First-principles data

hybrid DFT (HSE06) predicts that Nb on Al's site in YAG (Y3Al5O12) in Ia-3d (on the 16a site with 6 O neighbours at a mean 1.92 Å) has a distance from the Nb atom to its nearest neighbour, O (charge +2) of 1.96 Å, a displacement of the Nb atom from the lattice site (charge +2) of 0.00 Å, a distance from the Nb atom to its nearest neighbour, O (charge +1) of 1.98 Å, a displacement of the Nb atom from the lattice site (charge +1) of 0.00 Å, a distance from the Nb atom to its nearest neighbour, O (charge 0) of 2.08 Å and a displacement of the Nb atom from the lattice site (charge 0) of 0.00 Å.